{"compound": "TaIr", "space_group": "Pnma", "method": "PET-OMat-S (machine-learned potential)", "lowest zone-center optical phonon frequency (negative if imaginary) [cm-1]": 86.16}
{"compound": "pyrochlore Lu2Zr2O7", "space_group": "Fd-3m", "method": "MACE-MPA-0 (machine-learned potential)", "volume [Å³ per atom]": 13.0}
{"compound": "LiScAlBiO6", "space_group": "R3", "system": "-3% uniaxial strain along [1-100]", "method": "GGA-PBEsol", "lowest zone-center optical phonon frequency (negative if imaginary) [cm-1]": 167.6, "one-third of the trace of the high-frequency dielectric tensor": 5.244, "direction-averaged n(0)": 2.290}
{"compound": "Ti3ReAu2", "space_group": "P4/mmm", "method": "GGA-PBEsol", "E_f [eV/atom]": -0.45}